Calculations on O3 adsorbed on GaN(0001), with H on three in four of the top Ga atoms (coverage 0.95 per nm², reacted: split into O2H (with H from the surface, on Ga) and OH (with H from the surface, on Ga), 1 O-O bond opened) with HSE06-D3//r²SCAN+rVV10 (remark: not checked against measurements; the slab has an unscreened polarization field; other products may be lower) yield an adsorption energy of the reacted state relative to the gas-phase molecule (negative if exothermic) of -7.35 eV.